First-principles data

crystal; symmetry; case; functional; result
wurtzite GaN; P63mc; Ca on Ga's site; HSE06; "net spin magnetic moment ms at defect charge +1 2 μB; net spin magnetic moment ms at defect charge 0 1 μB; net spin magnetic moment ms at defect charge -1 0 μB"
(1 0 1) ordered Ba0.5Sr0.5TiO3 surface; P4/mmm, #123; a half layer of BaO termination above TiO2; r2SCAN; "outward relaxation of surface O atoms relative to the slab center -0.14 Å; outward relaxation of surface Ba atoms relative to the slab center 0.11 Å"